compound & symmetry & case & functional & result \\
\hline
NiFe3O6 & Cmmm & -3% uniaxial strain along [001] & MS0 & magnetic moment per atom 0.54 Bohr magnetons per atom \\
MgCu5S5Se & P3m1 & -1.5% biaxial strain in the (0001) plane & GGA-PBEsol & atomic volume 17.9 Å^3/atom \\
As1 Ca1 O6 Sb1 & P$\bar{3}$1m, no. 162 & - & GW (G₀W₀@r2SCAN) & calculated band gap E$_g$ 5.51 eV \\
AgCu$_4$CoSn$_2$ intermetallic & Pmm2, no. 25 & - & PBEsol+DMFT & maximum long-time d-shell magnetic moment in the paramagnetic phase 0.867 μ_B; instantaneous d-shell moment (maximum over sites) 1.552 μ_B; effective mass enhancement 1.935 \\
C6H4F8N2O6 & P-1 & +1.6% biaxial strain in the (100) plane & G0W0+BSE & ground-state direct-exciton binding energy 5.377 eV; spectral position of the lowest-energy bright exciton 7.127 eV; refractive index at λ = 589 nm from the Bethe–Salpeter equation 1.454 \\
Al1 As3 Ga3 N1 & Pmm2, no. 25 & - & r²SCAN & atomic volume 19.1 Å^3/atom \\
TcPt3O6 & Cmmm & +3% biaxial strain in the (010) plane & rev-vdW-DF2 & calculated band gap E$_g$ 0.00 eV \\
Cl2 Cr1 F4 La1 & I4/mmm, no. 139 & - & HSE12s & calculated band gap E$_g$ 4.75 eV \\
rubidium aluminum phosphide (RbAlP) & C2/m, no. 12 & +0.8% uniaxial deformation along [010] & TASK & average electron effective mass 0.59 mₑ \\
Cu$_2$MnGa intermetallic & Fm$\bar{3}$m, no. 225 & parallel spin configuration & MS-B86bl & calculated band gap E$_g$ 0.00 eV \\
Al4 As1 Ga3 P6 & R3m, no. 160 & +1.2% equibiaxial strain in (0001) & evGW0@PBEsol & calculated E$_g$ (direct) 2.387 eV \\
scandium zinc oxide (Sc$_2$Zn$_2$O$_5$) & P$\bar{3}$m1, no. 164 & - & rev-vdW-DF2 & polycrystalline shear modulus in the Voigt-Reuss-Hill approximation 25.03 GPa; aggregate Young's modulus Y (VRH) 67.65 GPa; C$_{11}$ 241.8 GPa; C$_{12}$ 120.1 GPa; C$_{13}$ 20.15 GPa \\
Pb4HgSeTe4 & I4/mmm & - & GGA-PBEsol & E$_f$ -0.29 eV per atom \\
V3Cr3Ge2 & R32 & +1.6% biaxial strain in the (0001) plane & r²SCAN & ε$_⊥$ (normal to the (0001) plane) -1.239 % \\
molybdenum gallium carbide (Mo$_3$GaC$_2$) & P6$_3$/mmc, no. 194 & - & OFR2 & calculated band gap E$_g$ 0.00 eV \\
Al3 Eu3 Ge2 Si1 Zn6 & C2, no. 5 & - & PET-OMat-S (machine-learned potential) & lowest optical phonon frequency at Γ (imaginary shown as negative) 65.29 1/cm \\